RuOF4* dissociation to RuOF3* + F* on CO/Ru(0001) with 7.9 CO species/nm², supercell area of 1.02 nm² | rev-vdW-DF2 | breaking Ru-F bond distance at the TS 2.48 angstrom | rigid-slab imaginary frequency at the first-order saddle point, given as a positive number 108 cm⁻¹ | net QTAIM charge on the adsorbate in the transition state -1.72 e | ΔE_ZPE‡ for the forward reaction -0.03 eV